DFT results

KHg2InS4 in I222; r²SCAN+rVV10; bulk modulus 23.0 GPa